Simulation summary

RPBE gives Cu2LiSi (space group Fm-3m) (remark: not checked against measurements) a G/A (ballistic) across (001) of 0.801 ×10¹⁵ S/m², a G/A (ballistic) across (110) of 0.790 ×10¹⁵ S/m², a G/A (ballistic) across (111) of 0.810 ×10¹⁵ S/m² and an orientation-averaged ballistic conductance per unit area of 0.800 ×10¹⁵ S/m².
PBEsol on rescaled r²SCAN geometries gives H diffusing interstitially in MoP (space group P-6m2) (remark: not checked against measurements) a 3D migration energy barrier Em without zero-point correction of 1.72 eV and a migration energy Em for three-dimensional diffusion including r2SCAN ZPE of 1.73 eV.